Calculated properties

Q: What does r²SCAN on r²SCAN+rVV10 geometries give for an S atom (in C4H4S; bonded to C, and to 2 Co of the surface) of reacted thiophene (rearranged) on adsorbate-free Co (0001) facet (coverage 1.19 per nm²) (remark: other products may be lower)?
A: The atoms-in-molecules (AIM) charge on S in the ground state is -0.21 e, the final-state partial charge on S from Bader analysis, including the charge of the core hole is -0.28 e and the core-hole-induced increase in the adsorbate's Bader electron count (overestimates CT) is 0.89.

Q: What does a collision-limit estimate on PBE0-D3(BJ) give for the gas-phase reaction Zn(NCO)2 → Zn(NCO) + NCO (remark: not checked against measurements)?
A: The log10 of the upper-bound first-order rate constant (s⁻¹) in the high-pressure limit at 200 °C is -27.8, the log10 of the upper-bound first-order rate constant (s⁻¹) in the high-pressure limit at 300 °C is -19.7 and the log10 of the upper-bound first-order rate constant (s⁻¹) in the high-pressure limit at 400 °C is -14.0.

Task: estimate the harmonic transition-state theory on r²SCAN+rVV10//rev-vdW-DF2 result for the reaction Hf(N(CH3)2)(NH2)* + H* → Hf(NH2)* + HN(CH3)2* on Hf/N-terminated HfN(100) (remark: the same calculation in rev-vdW-DF2 missed its lab check on barriers; the program warned about an electronic state; the saddle is only one stage's, and another may be higher; DFT didn't follow the whole path).
Answer: log10 k_fwd (s⁻¹ per site, unit coverages) at 200 °C -19.0, log10 k_fwd (s⁻¹ per site, unit coverages) at 300 °C -13.4, log10 k_fwd (s⁻¹ per site, unit coverages) at 400 °C -9.4 and log10 of the reverse reaction rate per site in s⁻¹ at unit coverages and 300 °C 4.9

Q: What does B3LYP-D4/C-PCM give for the aqueous cleavage of the B-O bond of [B(OH)F2-OSiH3]⁻ (a cluster model of borosilicate glass) by acid hydrolysis with H3O⁺ (3 further explicit waters, etchant at 1 mol/L, dissociative path) (remark: this method missed its lab check; rough, as its top isn't a saddle)?
A: The free-energy increase ΔG at 25 °C between the two states identified by ωB97M-V as setting the barrier is 51.0 kJ/mol.

Task: estimate the DFT (LDA) result for GaN (wurtzite), Ca content 8.33% and Ti content 8.33% of cation sites (stress-free, one quasi-random Ga40Ca4Ti4N48 cell) (remark: not checked against measurements).
Answer: cell length a 3.212 Å and lattice constant c 5.162 Å

Q: What does DFT-r2SCAN give for an O vacancy holding one H in amorphous Ga-Zn oxide (Ga:Zn = 1:5) (charge +1, with H bonded to Zn at 1.66 Å, Zn at 1.74 Å, Zn at 2.12 Å, and 2.80 Å from the nearest O) (remark: a learned potential made the glass; this method's wavenumbers just missed their lab check)?
A: The maximum harmonic vibrational wavenumber of H is 1474 cm-1 and the H Bader charge is -0.44 e.

Task: estimate the DFT-r2SCAN result for interstitial C in monoclinic HfO2 [P21/c] (charge +1, C1 symmetry, atom: the defect's C, with 2 O and 2 Hf as neighbours).
Answer: highest local vibrational mode (LVM) frequency with only this atom allowed to move 882 cm-1, second-highest vibrational wavenumber from the single-atom partial Hessian (all other atoms frozen) 730 cm-1 and lowest vibrational wavenumber from the single-atom partial Hessian (all other atoms frozen) 438 cm-1

Task: estimate the RPBE-D3//r²SCAN+rVV10 result for EtNH2 adsorbed on α-cristobalite SiO2(101) with 2.4 OSiMe3 and 2.4 OH per nm² (coverage 0.61 per nm², intact) (remark: not checked against measurements; distant slab atoms move, so it may depend on the cell's size; one of several forms of this termination).
Answer: adsorption energy, defined as E(adsorbate/surface) − E(surface) − E(free adsorbate) -0.79 eV